Calculated properties

At the HSE06 level, GaGe2P (I-42d) (remark: doubtful: it includes the strain energy of another functional's geometry) shows a formation energy from the elements of -0.06 eV atom⁻¹.

At the MACE-MPA-0 (machine-learned potential) level, beta-copper gallium oxide shows a formation energy from the elements of -1.32 eV atom⁻¹.

According to HSE12, SnSi3 (P-4m2) (at 2 GPa) has a calculated minimum direct band gap of 1.216 eV.

At the rMS-RPBEl level, Hf2TaVC4 (I4/mmm) (at the lattice parameters of Hf2TaNbC4) shows a mean density of states in a window of roughly ±0.2 eV centred on E_F of 0.414 states/eV per atom.

According to PBEsol, SrGeS2 (R-3m) has an atomic volume of 23.1 Å3/atom.

At the PBEsol level, Ag3AuC4N4S4 (Pm) shows an atomic volume of 19.9 Å3/atom.

According to HISS, Ga3P2As (C222) (at the lattice parameters of In3P2As) has a calculated minimum direct band gap of 0.593 eV.

According to r2SCAN+rVV10, SrCu2SiSe2Te2 (C2) has a formation energy from the elements of -0.67 eV atom⁻¹.